DFT results

When MgCuP in P4/nmm is calculated with PBE0, the calculated smallest direct gap is 1.952 eV.